Task: estimate the ωB97M-V with measured sublimation enthalpies result for the reaction Mo(N(CH3)2)4(g) + 4 O2(g) → Mo(s) + 8 CO(g) + 12 H2(g) + 2 N2(g) (remark: this method missed its lab check).
Answer: ΔHr at 298 K -9.63 eV

Q: What does CCSD(T) with measured sublimation enthalpies give for the reaction Ru(CH3)Cp(CO)2(g) + 6 (CH3)2NNH2(g) → Ru(s) + 6 CH3NCH2(g) + 6 HCN(g) + 2 CO(g) + 10 H2(g)?
A: The ΔHr at 298 K is 7.80 eV.